r2SCAN+rVV10 run on La2MgBi in P4/mmm finished: compression modulus = 46 GPa
r²SCAN run on BiMgZnO4 in Imma, #74 finished: mean Bader basin volume V_Bader of Bi = 14.7 Å³, mean Bader basin volume V_Bader of Mg = 4.7 Å³, mean Bader basin volume V_Bader of Zn = 11.8 Å³, mean Bader basin volume V_Bader of O = 14.4 Å³
r²SCAN run on LaAu2ZnGa in I-4m2 finished: Fermi-level DOS including spin-orbit effects = 0.61 per eV per atom
r2SCAN+rVV10 shifted to the HSE06 gap run on NdSmCl3 in C2/m, #12 (remark: 4f levels left out) finished: calculated offset of the absorption onset above the band gap = 0.04 eV, direct optical absorption onset E_onset at 10 μm⁻¹ = 1.39 eV, absorption coefficient at 589 nm from direct transitions = 23 per μm, η_max of an ideal 0.5 μm thick solar cell (direct transitions only) = 31.7 %
r2SCAN+U+rVV10 run on Cs2CrCl4F2 in C2/m, #12 finished: hole effective mass along b = 2.1 m_e, hole effective mass at 28 degrees from the direction perpendicular to the ab plane = 4.6 m_e, hole mass along an axis tilted 4° from [10−1] = 6.8 m_e
r2SCAN shifted to the HSE06 gap run on KLiCdO2 in C2/m, #12 finished: principal refractive index at 589 nm (axis inclined 58° to c) = 1.86, b-axis refractive index at 589 nm = 1.93, 589 nm refractive index along an indicatrix axis inclined at 26° to a = 2.00
r²SCAN run on Sr3Pd4In4 in Immm, #71 finished: mean Bader basin volume V_Bader of Sr = 19.3 Å³, mean Bader basin volume V_Bader of Pd = 27.3 Å³, mean Bader basin volume V_Bader of In = 24.0 Å³
r²SCAN run on Y3AuC in Pnma, #62 finished: imaginary part of the interband dielectric function at 0.5 eV = 49, imaginary part of the interband dielectric function at 0.75 eV = 25, imaginary part of the interband dielectric function at 1 eV = 16, imaginary part of the interband dielectric function at 1.25 eV = 13, imaginary part of the interband dielectric function at 1.5 eV = 14, imaginary part of the interband dielectric function at 2 eV = 14